At the scalar-relativistic MP2 level, an isolated system of one neutral sodium atom and one neutral chlorine atom (lowest electronic state found, relative to the separate atoms) (remark: not checked against measurements) shows an interaction energy (0.125 Å apart) of 9578.8 eV, an interaction energy (0.15 Å apart) of 7050.2 eV, an interaction energy (0.2 Å apart) of 4132.6 eV, an interaction energy (0.25 Å apart) of 2596.2 eV, an interaction energy (0.3 Å apart) of 1733.3 eV and an interaction energy (0.35 Å apart) of 1222.7 eV.
At the rev-vdW-DF2//r2SCAN+rVV10 level, the reaction O-H* + MoCl5 → O-MoCl4* + HCl at a full inhibitor layer of (3-aminopropyl)triethoxysilane (bound by APTES + H* → SiC7H18NO2* + C2H6O; 1.4 per nm²), less one molecule per cell, on a-SiO2 with a surface OH coverage of 4.1 per nm² (1.45 nm² cell) (remark: not checked against measurements; one patch of a glass that a learned potential made; the slab has a lower form) shows a reaction energy (from the separated reactants to the adsorbed products) of -0.53 eV.
At the rev-vdW-DF2 level, the dissociation of CH2CCH2* into CH2CCH* and H* on N-terminated ε-TaN(10-11) shows a C-H distance in the transition state (breaking bond) of 1.64 Å, a magnitude of the transition state's imaginary frequency (rigid slab) of 866 cm-1, a net Bader charge on the adsorbate in the transition state of -1.57 e and a zero-point correction to the forward barrier of -0.11 eV.
At the PBEsol on r2SCAN+rVV10 geometries level, a free-standing Hf0.5Zr0.5O2 slab (parent phase: tetragonal P42/nmc, orientation: (001), cation layers: 4) (indexed on a 3.6 × 3.6 × 5.2 Å cell, Hf and Zr in alternate planes, bare) (remark: not checked against measurements) shows an energy of the crystal that it was cut from relative to the bulk monoclinic (P21/c) phase of 106.7 meV per cation.
At the CCSD(T)//ωB97X-D3(BJ) level, electron-impact dissociative attachment of BH2I gas forming BHI and H⁻ (remark: not checked against measurements) shows a thermochemical threshold energy at 0 K of 3.67 eV.
At the r2SCAN+rVV10 level, a (001)-oriented SrVO3/P4mm-KNbO3/SrVO3 heterostructure with VO2-terminated electrodes under short-circuit boundary conditions (17 cation planes thick, ending in KO, cubic perovskite SrVO3 strained to fit the film, abrupt single-domain model, planes counted from the interface that the polarization points away from) (remark: not checked against measurements) shows a density of states at the Fermi level in cation plane 13 of 0.00015 per eV per cation, a density of states at the Fermi level in cation plane 14 of 0.021 per eV per cation, a density of states at the Fermi level in cation plane 15 of 0.00069 per eV per cation, a density of states at the Fermi level in cation plane 16 of 0.11 per eV per cation and a density of states at the Fermi level in cation plane 17 of 0.0034 per eV per cation.
At the ωB97X-D3(BJ) level, gaseous BiF2 (name: bismuth difluoride) shows a harmonic wavenumber (mode 1 of 3 in ascending order) of 175 cm-1, a harmonic wavenumber (mode 2 of 3 in ascending order) of 568 cm-1 and a harmonic wavenumber (mode 3 of 3 in ascending order) of 588 cm-1.
At the ωB97M-V/SMD//B3LYP-D4 level, the aqueous cleavage of the B-N bond of B(OH)2-NHBH2 (a cluster model of boron nitride) by water (3 further explicit waters, in pure water, associative path) (remark: this method missed its lab check; a lower path may exist) shows a Gibbs energy barrier at 25 °C (largest rise from the reactants or any minimum reached first) of 106.2 kJ/mol and a log10 of the Eyring rate per bond in s⁻¹ (25 °C, in pure water) of -5.8.
At the vdW-DF2 level, EtCOOH adsorbed on bare Ru(0001) (coverage 0.99 per nm², intact) (remark: the same calculation in r2SCAN+rVV10 missed its lab check) shows an adsorption energy (negative if bound) of -0.72 eV.
According to PBEsol + defect scattering theory, Ni on Si's site in TiSi2 [Fddd] (with a the shortest axis and c the longest) (remark: not checked against measurements) has a residual resistivity in the dilute limit (averaged over directions) of 26.3 μΩ cm per at.%.
According to LDA, Ca+Zr co-substituted rocksalt GaN (cation-site fractions: 16.7% Ca, 16.7% Zr) (stress-free, one quasi-random Ga32Ca8Zr8N48 cell) (remark: not checked against measurements) has a lattice constant a of 4.450 Å.
According to r²SCAN, N-doped amorphous Ga-Zn-O (one N_O, Ga:Zn = 1:2) (charge 0, with N bonded to Zn at 1.95 Å, Zn at 1.95 Å, Zn at 2.00 Å, Zn at 2.04 Å) (remark: a learned potential made the glass) has a Bader charge of that N of -1.20 e.
At the harmonic transition-state theory on r2SCAN+rVV10//rev-vdW-DF2 level, H elimination from cyclo[C(CH2CH3)(SiH3)CHCHCHCH]* to give cyclo[C(CH2CH3)(SiH2)CHCHCHCH]* + H* on the Si-terminated (011) face of IrSi (b < a < c) (remark: the same calculation in rev-vdW-DF2 missed its lab check on barriers; a much lower path may exist; it probably has a faster way to split; only an estimate, as no saddle converged) shows a log10 of the forward rate constant in s⁻¹ (200 °C) of -1.0, a log10 of the forward rate constant in s⁻¹ (300 °C) of 1.5, a log10 of the forward rate constant in s⁻¹ (400 °C) of 3.2, a log10 of the backward rate constant in s⁻¹ (300 °C, per site at unit coverages) of -13.6 and a log10 of the reaction probability per collision from the gas (300 °C) of -0.1.
According to B2GP-PLYP-D3(BJ)//ωB97X-D3(BJ), gaseous FeCpH(CO) (name: carbonyl(cyclopentadienyl)hydridoiron) (remark: the singlet is spin-contaminated, so the true gap may differ much) has an electronic energy of the singlet relative to the triplet of 0.46 eV.
At the rev-vdW-DF2//r2SCAN+rVV10 level, the etch step (*Si)2(*SiCl)Si• + CH2F2(g) → (*Si)2(*SiCl)SiF + CH2F(g) (the dangling bond taking F from CH2F2) on Si(100)-(2×1), with one Cl on each dimer atom (1.18 nm² cell) (remark: r2SCAN+rVV10 missed its lab check on barriers; semilocal DFT tends to lower or remove radicals' barriers) shows an activation barrier (from the adsorbed state) of 0.57 eV, a transition-state energy (relative to the separated reactants) of 0.38 eV, a reverse barrier (from the adsorbed products) of 0.94 eV and an overall barrier (largest rise from any state to a later one, desorption included) of 0.57 eV.
According to ωB97M-V//PBE0-D3(BJ), the gas-phase reaction Cu(hfac)(PMe3) → Cu(hfac) + PMe3 (hfac: hexafluoroacetylacetonato) (remark: this method missed its lab check) has a bond dissociation enthalpy at 298 K of 185.9 kJ/mol, a Gibbs energy of reaction at 298 K and 1 bar of 142 kJ/mol, a Gibbs energy of reaction at 500 K and 1 bar of 108 kJ/mol and a Gibbs energy of reaction at 700 K and 1 bar of 75 kJ/mol.
According to r²SCAN, an O atom (bonded to 3 Ga; 3.02 Å from the defect) at interstitial H (charge -1; as H on metal; nearest metals Ga at 1.6 Å, Ga at 2.0 Å, Ga at 2.7 Å, Ga at 2.8 Å and Ga at 3.2 Å) in Ga2O3 (amorphous) (remark: such values missed their lab check; a learned potential made the glass; usually not the lowest form at this charge) has a quadrupole coupling C_Q of ¹⁷O of 4.26 MHz and a field-gradient asymmetry η of 0.62.
According to RPBE//rev-vdW-DF2, decomposition of adsorbed Al(C2H5)F to adsorbed AlF and adsorbed C2H5 on Al/Ni-terminated NiAl(110) (remark: the saddle has no imaginary mode on a rigid slab) has an activation barrier from the adsorbed reactant of 1.04 eV.
According to LAK on r2SCAN geometries, antimony-doped SnO2 (space group P42/mnm) with 6.25% of the tin substituted (1.7×10²¹ dopant atoms/cm³) (periodic array of neutral dopants, at the undoped r2SCAN lattice, no spin-orbit coupling) (remark: not checked against measurements) has a dopant scattering potential for electrons (rms matrix element times cell volume, between states 0.82 Å⁻¹ apart and 1.90 eV from the band edge) of 98 eV Å³.
According to r2SCAN+rVV10, a free-standing (111) film of 5 cation layers cut from polar orthorhombic (Pca21) HfO2 (polar axis c, with 1 × (O replaced by 2 Cl) on each face per 45 Å² cell) (remark: not checked against measurements) has a mean bond length in cation layer 1 (counted from the polarization's positive face) of 2.145 Å, a mean bond length in cation layer 2 (counted from the polarization's positive face) of 2.117 Å, a mean bond length in cation layer 3 (counted from the polarization's positive face) of 2.120 Å, a mean bond length in cation layer 4 (counted from the polarization's positive face) of 2.115 Å and a mean bond length in cation layer 5 (counted from the polarization's positive face) of 2.152 Å.
According to HSE06, Cl on O's site in amorphous In-Ga-Zn oxide (In:Ga:Zn = 4:1:1) (at an O site originally bonded to Zn at 1.96 Å, In at 2.09 Å, In at 2.14 Å, In at 2.20 Å, Fermi level at the conduction band minimum, against ½Cl2 and ½O2) (remark: a learned potential made the glass; not checked against measurements; one site in one model; the ion has left its site, so it's more like an interstitial near a neutral vacancy; includes a lasting rearrangement of the glass) has a formation energy (charge -1) of 3.68 eV.
According to transition-state theory on optB88-vdW//r2SCAN+rVV10, the reaction [C4H10O3P]H* + Hf(NEtMe)4 → [C4H10O3P]Hf(NEtMe)3* + HNEtMe (Hf(NEtMe)4 = tetrakis(ethylmethylamido)hafnium) at a full inhibitor layer of butylphosphonic acid (bound by BuPO3H2 → PC4H10O3* + ½ H2; 5.4 per nm²), less one molecule per cell, on clean W(110) (1.48 nm² cell, gas at 10 Pa) (remark: not checked against measurements; a chelated product may be lower; a higher saddle may lie on the way; a product has no bond to the surface, and might desorb; an unconfirmed saddle; the reference layer relaxed to a lower form; the separated products may be too high; with estimated vibrations) has a log10 of the net rate per site in s⁻¹, ignoring competing reactions (150 °C) of -5.5, a log10 of the net rate per site in s⁻¹, ignoring competing reactions (250 °C) of -5.9 and a log10 of the net rate per site in s⁻¹, ignoring competing reactions (350 °C) of -6.1.
At the harmonic transition-state theory on optB88-vdW//rev-vdW-DF2 level, the reaction CH4* → CH3* + H* on Al-terminated RuAl(100) precovered with 5.6 CH3 per nm² (1.07 nm² cell) (remark: the same calculation in rev-vdW-DF2 missed its lab check on clean surfaces' barriers) shows a log10 of the forward rate constant in s⁻¹ (200 °C) of -4.5, a log10 of the forward rate constant in s⁻¹ (300 °C) of -1.9, a log10 of the forward rate constant in s⁻¹ (400 °C) of 0.0 and a log10 of the reaction probability per collision from the gas (300 °C, if the layer doesn't block it) of -13.5.
According to LAK on r2SCAN geometries, Si3Ge (P-4m2) at a substitutional Te doping level of 1.5×10²¹/cm³ (12.5% of Ge positions) (ordered alloy, periodic array of neutral dopants, at the undoped r2SCAN lattice, no spin-orbit coupling) (remark: the same calculation in HSE06 missed its lab check) has a calculated change in the band gap (undoped host with as many electrons in jellium) of -0.006 eV.